Simulation summary

monoclinic As2Se3, point defect Ge_Se, on the 4e site with 2 As neighbours at a mean 2.43 Å
functional: HSE06 hybrid DFT
nearest-neighbour Ge–As distance, charge state +4: 2.58 Å
Ge displacement from the ideal lattice site, charge state +4: 1.92 Å